Computed values

r²SCAN+rVV10 run on Pt(100) [Fm3̄m]/MgTe₂O₅(110) [Pbcn] (remark: this method failed a lab check: work of separation) finished: work of separation per unit area = 0.986 J m-2